Simulation summary

* CsK2TlCl4 (P2/m): GGA-PBEsol volume 33 Å³ per atom
* Al2B3As3Sb2 (Imm2): GGA-PBEsol volume 19 Å³ per atom
* Ta4W5 (I4/mmm): r²SCAN+SOC volume 17 Å³ per atom
* Zr2Mn6B (Fm-3m), spins up-up-down: GGA-PBEsol volume 13 Å³ per atom